Relaxed structures from a DFT study of interstitial B at the coincidence interface of Al-terminated θ-CuAl2(001) with Ta-terminated WC-type TaN(0001)

They can include metastable forms and reference structures, such as a clean host or a free molecule. Learned potentials proposed many of the starting structures, and made any amorphous part.

A slab (Al62BCu31N45Ta60), relaxed in r2SCAN with the first 48 atoms held:
199
Lattice="6.0007 6.0007 0 -12.0015 6.0007 0 0 0 35.52" pbc="T T F"
N 1.68 2.054 13.746
N -9.531 5.256 13.701
N -1.928 5.659 13.749
N 5.671 6.046 13.747
N -4.745 6.469 13.737
N -7.523 7.259 13.728
N -5.535 9.249 13.729
N -1.137 2.862 13.8
N -3.934 3.651 13.75
N 3.668 4.057 13.757
N -6.737 4.447 13.77
N 0.883 4.844 13.791
N 2.879 6.842 13.792
N 0.071 7.654 13.776
N -2.721 8.462 13.771
Ta -2.366 4.076 15.233
Ta -5.137 4.861 15.187
Ta -7.973 5.676 15.172
Ta -0.339 6.023 15.22
Ta -10.721 6.429 15.155
Ta -3.154 6.846 15.186
Ta 1.687 8.048 15.224
Ta -8.712 8.436 15.191
Ta -3.969 9.682 15.174
Ta -6.727 10.421 15.196
Ta -1.525 1.22 15.271
Ta 0.488 3.234 15.269
Ta 2.478 5.23 15.32
Ta -5.948 7.657 15.251
Ta -1.124 8.832 15.311
Cu -6.841 4.748 17.242
Cu -3.059 8.53 17.239
Cu -9.945 7.494 17.337
Cu -5.804 11.642 17.342
Cu -2.603 2.602 17.419
Cu -0.912 4.29 17.423
Al -4.739 3.614 17.632
Al -9.335 5.018 17.601
Al -1.927 6.425 17.613
Al -4.758 6.456 17.589
Al 0.818 6.852 17.598
Al -8.035 9.699 17.561
Al -7.471 7.071 17.698
Al -5.394 9.16 17.7
Al -0.283 1.967 17.804
Al 1.44 4.119 17.8
Al 3.557 6.237 17.795
Al -1.16 8.836 18.72
Ta -1.534 1.257 6.514
Ta 0.467 3.257 6.513
Ta -2.331 4.054 6.514
Ta -5.13 4.853 6.507
Ta 2.467 5.257 6.514
Ta -7.932 5.655 6.5
Ta -0.331 6.055 6.515
Ta -10.735 6.458 6.503
Ta -3.13 6.854 6.507
Ta -5.932 7.655 6.5
Ta 1.669 8.055 6.515
Ta -8.734 8.458 6.504
Ta -1.129 8.854 6.508
Ta -3.931 9.655 6.5
Ta -6.734 10.458 6.504
N 1.665 2.059 7.98
N -1.133 2.856 7.989
N -3.932 3.654 7.987
N 3.665 4.059 7.981
N -6.732 4.454 7.979
N 0.868 4.856 7.99
N -9.534 5.257 7.973
N -1.931 5.655 7.987
N 5.665 6.059 7.98
N -4.732 6.455 7.978
N 2.867 6.856 7.99
N -7.534 7.258 7.973
N 0.069 7.655 7.988
N -2.731 8.455 7.979
N -5.534 9.258 7.973
Ta -1.528 1.251 9.416
Ta 0.472 3.252 9.416
Ta -2.326 4.05 9.414
Ta -5.126 4.849 9.405
Ta 2.473 5.252 9.417
Ta -7.927 5.65 9.396
Ta -0.326 6.05 9.416
Ta -10.729 6.452 9.399
Ta -3.126 6.85 9.405
Ta -5.927 7.651 9.397
Ta 1.674 8.05 9.416
Ta -8.729 8.453 9.401
Ta -1.125 8.849 9.409
Ta -3.927 9.65 9.396
Ta -6.729 10.452 9.401
N -9.531 5.253 10.846
N 1.668 2.058 10.859
N -1.131 2.853 10.879
N -3.93 3.651 10.87
N 3.667 4.057 10.863
N -6.73 4.449 10.861
N 0.871 4.853 10.88
N -1.928 5.653 10.87
N 5.666 6.056 10.86
N -4.731 6.454 10.858
N 2.87 6.853 10.88
N -7.53 7.255 10.851
N 0.07 7.653 10.875
N -2.726 8.454 10.861
N -5.532 9.254 10.851
Ta -1.529 1.252 12.337
Ta 0.471 3.251 12.337
Ta -2.327 4.05 12.325
Ta -5.129 4.849 12.311
Ta 2.473 5.251 12.34
Ta -7.926 5.649 12.295
Ta -0.324 6.051 12.329
Ta -10.73 6.453 12.293
Ta -3.126 6.853 12.311
Ta -5.928 7.652 12.303
Ta 1.672 8.048 12.33
Ta -8.728 8.453 12.305
Ta -1.127 8.851 12.333
Ta -3.925 9.65 12.295
Ta -6.73 10.452 12.305
Cu -3.76 1.941 19.348
Cu -9.154 8.406 19.333
Cu -6.715 10.833 19.321
Cu -6.28 5.245 19.426
Cu -0.308 5.451 19.377
Cu -3.543 7.976 19.447
Al -2.25 3.917 19.845
Al -10.591 6.285 19.907
Al -1.464 1.124 20.375
Al 0.558 3.173 20.418
Al -7.398 7.175 20.642
Al -2.662 10.286 20.614
Al -5.493 3.124 20.711
Al -4.221 5.916 20.67
Al -5.46 9.125 20.652
Al 3.45 4.25 20.758
Al 1.574 6.096 20.761
Al -1.443 7.217 20.777
Cu -3.395 2.179 21.705
Cu -9.482 8.066 21.674
Cu -6.361 11.215 21.668
Cu -6.467 5.149 21.774
Cu -0.501 5.136 21.767
Cu -3.495 8.127 21.836
Al 0.461 1.279 22.824
Al -4.363 4.16 22.889
Al 1.571 4.152 22.914
Al 3.549 6.103 22.916
Al -7.36 9.121 22.924
Al -1.429 3.166 22.967
Al -8.507 6.037 22.962
Al -2.493 6.098 23.003
Al -5.513 7.174 22.987
Al 0.439 7.235 23.021
Al -1.515 9.123 22.999
Al -4.446 10.077 23.102
Cu -3.448 2.085 24.099
Cu -9.42 8.132 24.104
Cu -6.446 11.255 24.1
Cu -6.442 5.094 24.167
Cu -0.427 5.204 24.245
Cu -3.593 8.031 24.374
Al -4.1 5.624 25.041
Al -10.32 6.056 25.024
Cu -5.786 9.117 25.144
Al 0.556 3.099 25.209
Al -1.373 1.265 25.272
Al -5.382 3.054 25.255
Al 3.669 4.104 25.283
Al 1.729 5.985 25.306
Al -7.393 7.115 25.295
Cu -2.284 3.895 25.406
Al -1.499 7.295 25.393
Al -2.464 10.019 25.508
Cu -3.491 1.959 26.573
Cu -6.23 5.089 26.606
Cu -6.114 11.233 26.644
Cu -9.248 7.97 26.723
Al -0.496 5.131 26.754
Al -5.019 7.349 26.75
B -0.944 8.945 26.759
Al 0.393 1.576 27.468
Al 1.927 4.073 27.477
Al -3.151 5.275 27.508
Al -9.778 5.657 27.524
Al -7.085 9.188 27.529
Al 3.834 6.052 27.574
Al -1.708 2.972 27.8
Cu -4.584 9.451 27.774
Al -5.12 3.158 28.059
Al 1.297 6.525 28.164
Al -7.481 6.697 28.156
Al -1.202 7.285 28.24
Al -2.055 9.872 28.389
Al -3.664 7.542 29.079
Al -5.397 5.498 29.172

A slab (Al62BCu31N45Ta60), relaxed in r2SCAN with the first 48 atoms held:
199
Lattice="6.0007 6.0007 0 -12.0015 6.0007 0 0 0 35.52" pbc="T T F"
N 1.68 2.054 13.746
N -9.531 5.256 13.701
N -1.928 5.659 13.749
N 5.671 6.046 13.747
N -4.745 6.469 13.737
N -7.523 7.259 13.728
N -5.535 9.249 13.729
N -1.137 2.862 13.8
N -3.934 3.651 13.75
N 3.668 4.057 13.757
N -6.737 4.447 13.77
N 0.883 4.844 13.791
N 2.879 6.842 13.792
N 0.071 7.654 13.776
N -2.721 8.462 13.771
Ta -2.366 4.076 15.233
Ta -5.137 4.861 15.187
Ta -7.973 5.676 15.172
Ta -0.339 6.023 15.22
Ta -10.721 6.429 15.155
Ta -3.154 6.846 15.186
Ta 1.687 8.048 15.224
Ta -8.712 8.436 15.191
Ta -3.969 9.682 15.174
Ta -6.727 10.421 15.196
Ta -1.525 1.22 15.271
Ta 0.488 3.234 15.269
Ta 2.478 5.23 15.32
Ta -5.948 7.657 15.251
Ta -1.124 8.832 15.311
Cu -6.841 4.748 17.242
Cu -3.059 8.53 17.239
Cu -9.945 7.494 17.337
Cu -5.804 11.642 17.342
Cu -2.603 2.602 17.419
Cu -0.912 4.29 17.423
Al -4.739 3.614 17.632
Al -9.335 5.018 17.601
Al -1.927 6.425 17.613
Al -4.758 6.456 17.589
Al 0.818 6.852 17.598
Al -8.035 9.699 17.561
Al -7.471 7.071 17.698
Al -5.394 9.16 17.7
Al -0.283 1.967 17.804
Al 1.44 4.119 17.8
Al 3.557 6.237 17.795
Al -1.16 8.836 18.72
Ta -1.534 1.257 6.514
Ta 0.467 3.257 6.513
Ta -2.331 4.054 6.514
Ta -5.13 4.853 6.507
Ta 2.467 5.257 6.514
Ta -7.932 5.655 6.5
Ta -0.33 6.055 6.515
Ta -10.735 6.457 6.503
Ta -3.13 6.854 6.507
Ta -5.932 7.655 6.5
Ta 1.669 8.055 6.515
Ta -8.734 8.458 6.504
Ta -1.129 8.854 6.508
Ta -3.931 9.655 6.5
Ta -6.734 10.458 6.504
N 1.665 2.059 7.98
N -1.133 2.856 7.989
N -3.932 3.654 7.987
N 3.665 4.059 7.981
N -6.732 4.454 7.979
N 0.868 4.856 7.99
N -9.534 5.257 7.973
N -1.931 5.655 7.987
N 5.665 6.059 7.98
N -4.732 6.455 7.978
N 2.868 6.856 7.99
N -7.534 7.257 7.973
N 0.069 7.655 7.988
N -2.731 8.455 7.979
N -5.534 9.258 7.973
Ta -1.528 1.251 9.416
Ta 0.472 3.252 9.415
Ta -2.326 4.049 9.414
Ta -5.126 4.849 9.405
Ta 2.473 5.251 9.417
Ta -7.927 5.65 9.396
Ta -0.326 6.05 9.416
Ta -10.729 6.452 9.398
Ta -3.125 6.85 9.405
Ta -5.927 7.65 9.397
Ta 1.674 8.05 9.416
Ta -8.729 8.452 9.401
Ta -1.125 8.849 9.409
Ta -3.927 9.65 9.396
Ta -6.729 10.452 9.401
N -9.531 5.253 10.846
N 1.668 2.058 10.859
N -1.131 2.853 10.879
N -3.93 3.651 10.87
N 3.667 4.057 10.863
N -6.73 4.449 10.861
N 0.871 4.853 10.88
N -1.928 5.653 10.87
N 5.666 6.056 10.86
N -4.731 6.454 10.858
N 2.87 6.853 10.88
N -7.53 7.255 10.851
N 0.07 7.653 10.875
N -2.726 8.454 10.861
N -5.531 9.254 10.851
Ta -1.529 1.252 12.337
Ta 0.471 3.251 12.336
Ta -2.327 4.05 12.325
Ta -5.129 4.849 12.311
Ta 2.473 5.251 12.34
Ta -7.926 5.649 12.295
Ta -0.324 6.051 12.329
Ta -10.73 6.453 12.293
Ta -3.126 6.852 12.311
Ta -5.928 7.652 12.303
Ta 1.673 8.048 12.33
Ta -8.728 8.453 12.304
Ta -1.126 8.85 12.333
Ta -3.925 9.65 12.295
Ta -6.73 10.452 12.305
Cu -9.151 8.408 19.308
Cu -6.744 10.832 19.286
Cu -3.767 1.934 19.37
Cu -6.241 5.238 19.433
Cu -0.322 5.442 19.407
Cu -3.504 7.937 19.445
Al -2.27 3.917 19.831
Al -10.624 6.302 19.875
Al -1.488 1.146 20.366
Al 0.536 3.19 20.404
Al -8.643 4.341 20.593
Al -7.369 7.202 20.606
Al -5.44 9.138 20.579
Al -5.474 3.147 20.748
Al 3.358 4.318 20.671
Al -4.166 5.898 20.721
Al 1.48 6.158 20.841
Al -1.435 7.205 20.822
Cu -9.483 8.082 21.621
Cu -6.415 11.209 21.588
Cu -3.405 2.236 21.754
Cu -0.602 5.112 21.848
Cu -6.459 5.191 21.789
Cu -3.478 8.17 21.812
Al 0.488 1.206 22.744
Al 3.468 6.113 22.843
Al -7.447 9.134 22.805
Al 1.51 4.157 22.891
Al -8.527 6.08 22.926
Al -5.498 7.236 22.929
Al -4.411 4.219 23.014
Al -1.439 9.152 22.955
Al -4.463 10.202 22.958
Al -1.398 3.067 23.059
Al 0.404 7.125 23.148
Al -2.607 6.174 23.191
Cu -9.439 8.122 24.042
Cu -6.507 11.173 23.985
Cu -3.478 2.159 24.171
Cu -6.398 5.201 24.181
Cu -3.488 8.302 24.254
Cu -0.625 5.108 24.418
Cu -5.962 8.969 24.848
Al -10.481 6.113 25.074
Al -1.556 0.848 25.243
Al 0.738 3.07 25.206
Al -5.697 2.958 25.272
Al -8.395 4.294 25.255
Al 3.646 3.995 25.407
Al 1.601 5.907 25.381
Al -7.59 7.063 25.369
Al -3.335 4.542 25.525
Al -4.862 6.883 25.613
Al -1.688 7.234 25.641
Cu -1.525 3.09 25.805
Cu -3.623 1.941 26.55
Cu -6.367 5.103 26.646
Cu -4.238 9.339 26.588
Cu -6.27 11.105 26.583
Cu -9.489 7.889 26.745
Al -0.667 4.998 27.011
B -4.318 5.543 27.163
Al 0.086 1.583 27.413
Al -6.606 8.813 27.37
Al 1.832 4.036 27.602
Al -10.062 5.521 27.66
Al 3.761 5.955 27.73
Al -1.965 9.626 27.836
Al -4.909 3.453 27.947
Al -3.914 7.511 28.137
Al -7.787 6.618 28.172
Al 1.229 6.568 28.172
Al -2.071 2.766 28.288
Al -1.244 7.194 28.56
Al -2.935 5.151 28.862
Al -5.6 5.627 29.163
